Computed values

PBEsol ΔSCF on r2SCAN+rVV10 geometries gives a Hf atom (bonded to H, 3 N and C, and to 2 Si of the surface) of intact adsorbed HfCp(NMe2)3 on bare C54-TiSi2(001) (coverage 0.64 per nm²) (remark: not checked against measurements; the thin slab distorts; the surface is metastable, as it has a lower form; partly dissociated, with a bond stretched by over 18%; at best metastable, as a reacted form is lower; less sure for a transition metal in a compound) a core-level Hf 4f7/2 binding-energy shift (relative to Hf bonded to 3 N and 5 C in gaseous HfCp(NMe2)3, after adding the adsorbate-free surface's work function) of -1.27 eV.

r2SCAN meta-GGA predicts that Al on Hf's site next to S on O's site in monoclinic HfO2 (P21/c) (charge +3, at a 3-fold site of O, C1 symmetry, atom: the defect's S, with 2 O, 1 Al and 2 Hf as neighbours) has an on-site IFC along the stiffest principal axis (rest of the lattice fixed) of 39.5 eV/Å², an intermediate principal value of the onsite force-constant tensor Φii (all other atoms clamped) of 30.9 eV/Å² and a lowest eigenvalue of the single-atom Hessian (all other atoms frozen) of 18.9 eV/Å².

B3LYP-D4/C-PCM with no outer waters predicts that [Fe(C3H4N2)2(H2O)4]2+ in water (octahedral, quintet, ligand bound by 2 ring N, protonated at ring N ×2; ligand, in any protonation state: imidazole) has a d(O–H) of the most positively charged hydrogen of 0.971 Å, a zero-point energy of 639.4 kJ mol⁻¹ and a coordination number of Fe of 6.

r2SCAN+rVV10 gives a single Pt adatom on Ag(111) under 3% of biaxial compression a nearest-neighbor Ag distance at the saddle point of the minimum-barrier hop of 2.59 Å, an adatom z coordinate at the saddle point of the easiest hop, with the clean surface's topmost atom at z = 0 of 1.97 Å, a Bader charge in the transition state (TS) of the easiest hop of -0.42 e and an abs(ms) of the adatom from Hirshfeld partitioning, saddle point of the lowest-barrier hop of 0.00 Bohr magnetons.

HSE06 hybrid DFT predicts that S at the N position adjacent to Zr at the Al position (S_{N}–Zr_{Al}) in AlN (charge +1, spin 1/2, about Cs symmetry, nucleus: Al with 4 N at 1.86 to 1.90 Å, 3.23 Å from the atom with the most spin, mean of 2 alike) (remark: the sign means little, as η is near 1) has a quadrupole coupling constant CQ(²⁷Al) of -2.93 MHz and an electric field gradient asymmetry parameter of 0.95.

HSE06 on r2SCAN+rVV10 geometries predicts that Al in place of Zr paired with a vacancy of O at the 180° domain wall on (010) in polar orthorhombic (Pca21) ZrO2 (with the tetragonal pattern kept and the polar layers in register, charge +1, defect at (0, 0, 0) and (0.25, -0.25, -0.25) of the non-polar parent's cell, 3-fold O site, one defect per 54 Å² of wall, wall moving with oxygen staying in its cation tetrahedron) (remark: not checked against measurements; the wall slides freely from some places; uncorrected for its images' field, which can attract the wall) has an Ea for domain-wall motion past the defect (overall, easy direction) of 0.406 eV and an overall DW propagation barrier across the defect site (harder direction) of 0.513 eV.

r2SCAN ΔSCF on r2SCAN+rVV10 geometries predicts that an In atom (in C2H6In; bonded to 2 C, and to 2 O of the surface) of the adsorbed product of the step InMe3 → InMe2* + Me* on unfunctionalized (10-10) face of ZnO in the wurtzite structure (adsorption density 0.75 nm⁻²) (remark: not checked against measurements; the product may have lower forms) has an In 3d5/2 binding energy shift relative to In bonded to 3 C in gas-phase trimethylindium of -0.53 eV, a ΔBE_initial(In 3d5/2) vs. In bonded to 3 C in gaseous InMe3 of 0.77 eV and a final-state part of the In 3d5/2 CLS vs. In bonded to 3 C in gas-phase trimethylindium of -1.30 eV.

HSE06 ΔSCF on r2SCAN+rVV10 geometries predicts that a Hf atom (in C9H24HfN3; bonded to 3 N, and to O of the surface) of the adsorbed product of the step O-H* + Hf(NEtMe)4 → O-Hf(NEtMe)3* + HNEtMe on hydroxylated α-Al2O3(0001) substrate with 5.1 × 10¹⁴ terminal and 5.1 × 10¹⁴ bridging OH groups per cm² (adsorption density 0.73 nm⁻²) (remark: its lab check passed, but had no case like this; its calibration, in a metal, may not carry over; the product may have lower forms; less sure for a transition metal in a compound) has a Hf 4f7/2 core-level binding energy (CLBE, from the surface's pre-adsorption vacuum level, aligned to one measured peak) of 19.92 eV.

harmonic transition-state theory on optB88-vdW//rev-vdW-DF2 gives the reaction Rh(cyclo[CH2CH2CHCHCH2CHCHCH])(Cp)* → Rh(Cp)* + cyclo[CH2CH2CHCHCH2CHCHCH]* on Rh(100) (remark: the same calculation in rev-vdW-DF2 missed its lab check on barriers; close to its periodic image, so may depend on the cell's size; DFT didn't follow the whole path; an earlier saddle may be higher) a log₁₀(k_−1/s⁻¹), reverse step, per site with θ = 1 for each reacting adsorbate, T = 300 °C of 2.4.

rev-vdW-DF2 predicts that an ordered monolayer of the thiol C11H25NS (R-SH → RS* + ½ H2, R = 11-aminoundecyl) on Co(0001) (clean surface) (remark: not checked against measurements; a small difference, which magnifies errors) has a grafting energy per additional molecule between grafting densities of 3.81 and 4.76 nm⁻² (negative = favourable) of -2.6 eV and a grafting energy per additional molecule between grafting densities of 4.76 and 5.44 nm⁻² (negative = favourable) of -2.5 eV.

DD-r2SCAN + one-dimensional multiphonon theory with HSE06 coupling predicts that As on Si's site next to interstitial H in 4H-SiC (P63mc) (on the quasi-cubic site of Si, net spin 0 μB at charge +2 and 1 μB at charge +1, in a metastable form at charge +2) (remark: one charge is never the lowest (negative U); the pair isn't bound at some charges; one vibration describes it poorly; such values missed their lab check badly, and real capture can be far faster) has a direct NMP hole capture cross section, 300 K, charge state +1 of 2.8e-19 cm².

r2SCAN molecular dynamics predicts that the recoil ejection of SiF2 from the surface of initially bare α-quartz SiO2(0001), closed by siloxane bridges, then modified (added HF: 4.9 per nm²) (kick along the outward normal to the group SiF2 as a whole, which has 2 Si-O bonds to the surface and whose Si lies 1.34 Å below the highest atom, 1.44 nm² cell at 0 K, one trajectory after a recoil of 17.77 eV) (remark: may be off, as the trajectory didn't conserve energy well) has a rise in potential energy 214.95 fs into the simulation of 13.65 eV, a rise in potential energy 267.45 fs into the simulation of 13.22 eV and a rise in potential energy 325.45 fs into the simulation of 11.89 eV.

RPBE on rescaled r2SCAN geometries predicts that cleavage through a sheet of Ca on Mo sites in the (100) plane of Mo (Im-3m) (2.52 Ca per nm² or 1 per 4 primitive cells of the plane, neutral cell, cut between atomic planes 1.58 Å apart) (remark: not checked against measurements; may be of another magnetic state) has a rigid ΔW_sep per Ca atom (doped minus pure crystal) of -3.15 eV, a critical stress σc for rigid cleavage, estimated at the r²SCAN peak-stress opening of 29.8 GPa and a relative change in cohesive strength vs. the pure crystal (estimated at the r2SCAN peak-stress separation) of -19.7 %.

r2SCAN+rVV10 gives wurtzite ZnO with Ca on 25% of the cation sites ((0001) film at +3% biaxial strain, one quasi-random Zn36Ca12O48 cell) (remark: this method missed its lab check) a basal-plane high-frequency permittivity ε∞,11, 3 ∥ c of 4.00 and an extraordinary component of the high-frequency dielectric tensor, E ∥ c of 3.96.

ωB97M-V/SMD//B3LYP-D4 predicts that Si(OH)F2–OSiH3 + H2O (aqueous Si–O cleavage, SiO2 cluster model) (no additional explicit waters, 1 M etchant, associative pathway) (remark: this method missed its lab check; the change with temperature is unreliable) has a Gibbs free energy barrier at 80 °C (largest rise from the reactants or any preceding minimum) of 126.5 kJ mol⁻¹, a decadic logarithm of the Eyring–Polanyi rate per bond in s⁻¹ at 80 °C in neat water of -5.8, a Gibbs free energy barrier at 160 °C (largest rise from the reactants or any preceding minimum) of 134.8 kJ mol⁻¹ and a decadic logarithm of the Eyring–Polanyi rate per bond in s⁻¹ at 160 °C in neat water of -3.3.

r2SCAN on HSE06 geometries gives F at the O position adjacent to Y at the Zr position (F_{O}–Y_{Zr}) in monoclinic ZrO2 (charge +1, spin 1/2, on the O site with 3 Zr at a mean 2.09 Å, about C1 symmetry, nucleus: O with 2 Zr at 2.16 to 2.18 Å and 1 Y at 2.40 Å, with the most spin) (remark: in a test radical the isotropic part was over 25% off the all-electron value) a ¹⁷O isotropic hyperfine coupling constant of -79.6 MHz and a uniaxial hyperfine constant b of the oxygen-17 nucleus (A∥ = a + 2b) of -102 MHz.

HISS gives Ga at the In position adjacent to the In vacancy (Ga_{In}–V_{In}) in bixbyite In2O3 (In sites with 6 O ligands, mean bond length 2.19 Å, and 6 O ligands, mean bond length 2.19 Å, net spin moment 3 μB when the charge is +2 and 2 μB when it is +1) (remark: the same atoms are lower as another defect; the host also self-traps holes; such values missed their lab check) an optical ionization energy (vertical) for hole detrapping from charge +2 of 2.37 eV.

PBEsol ΔSCF on r2SCAN geometries gives F on O's site next to Si on Hf's site in HfSiO4 (I41/amd) (charge +1, atom: O with 2 Si at 1.67 to 1.70 Å and 1 Hf at 2.20 Å, 1.7 Å from the defect) (remark: such values missed their lab check) an EB(O 1s) − EB(O 1s, perfect crystal) of 1.70 eV.

r2SCAN meta-GGA gives an Al-vacancy defect near the interface of pseudomorphically strained Al0.5Ga0.5N on GaN(0001) (GaN (000-1) N-face against Al0.5Ga0.5N, interface 2, 6.0 Å into Al0.5Ga0.5N, site bonded to 4 N) (remark: one site in one model; the defect moves or rebonds away from this site; not converged with the cell's size; a broken-symmetry spin state; the same calculation in HSE06 missed its lab check) an effective correlation energy U_eff at charge state +2 of -0.64 eV.

PBEsol + harmonic transition-state theory on rescaled r2SCAN geometries and vibrations predicts that S migration by the interstitial mechanism in TaSi2 (P6222) (at rest S takes a site of Si and pushes that atom out, in the fastest direction, along [001], under 1 bar each of H2S and H2, as if the solution stayed dilute and no compound formed) (remark: not checked against measurements; one saddle of the network is mostly a move of host atoms, with an assumed prefactor; reaching this path from the most stable site may cost more) has a common logarithm of the permeability coefficient in atoms per metre per second at 100 °C of -57.7, a common logarithm of the permeability coefficient in atoms per metre per second at 400 °C of -23.4 and a common logarithm of the permeability coefficient in atoms per metre per second at 800 °C of -7.4.

HSE06 hybrid DFT predicts that Sc at the Hf position adjacent to Ta at the Hf position (Sc_{Hf}–Ta_{Hf}) in HfZrO4 (Pc, No. 7) (ordered phase of the alloy, minimum-energy defect configuration at each q) (remark: not checked against measurements) has an algebraically smallest eigenvalue of Pij, the elastic dipole tensor, in the 0 charge state (positive if the crystal expands) of -6.2 eV, an intermediate principal elastic dipole component, charge 0 (sign convention: positive = expansive) of -4.3 eV and an elastic dipole tensor, max. principal value (q = 0, > 0 for expansion) of -2.5 eV.

r2SCAN+rVV10 gives the reaction Al-O + H2O → Al-OH + H-O of one molecule with one Al-O bond in amorphous LaAlO3 network (single site picked for low TS energy, d(Al–O) = 1.71 Å, attacked Al coordination 4 O, leaving O coordination 1 Al + 2 La, angles to the bond at that O = 128°, 130°) (remark: not checked against measurements; a learned potential made the glass; other bonds change too; the search is unsure in glasses with a metal; includes a lasting rearrangement of the glass) a reactant complex energy with respect to the isolated molecule and the empty glass of -0.28 eV.

harmonic transition-state theory on RPBE//rev-vdW-DF2 predicts that cleavage of hydrogen from surface-bound CH2CHNCH2, with CH2CHNCH and H both staying adsorbed, on NiAl(100) terminated by aluminum has a log10(k1/s⁻¹), forward step, T = 200 °C of 2.9, a log10(k1/s⁻¹), forward step, T = 300 °C of 4.7, a log10(k1/s⁻¹), forward step, T = 400 °C of 5.9, a log₁₀(k_−1/s⁻¹), reverse step, per site with θ = 1 for each reacting adsorbate, T = 300 °C of 7.2 and a log10 of the reaction probability per gas-surface collision at 300 °C of 0.0.

rev-vdW-DF2 predicts that the reaction Ir(C2H4)2(Cp)* + O* → Ir(cyclo[CCHCHCHCH])(C2H4)2* + OH* on Ir(211) precovered with 7.7 O per nm² (1.82 nm² surface supercell) (remark: this method missed its lab check on clean surfaces' barriers; the barrier may be too high, as the path starts above the reactants' lowest state; it binds differently on the clean surface; the clean surface's cell may differ in width) has a transition-state destabilisation relative to the clean surface, both energies referenced to the gas (positive = less stable) of 3.36 eV.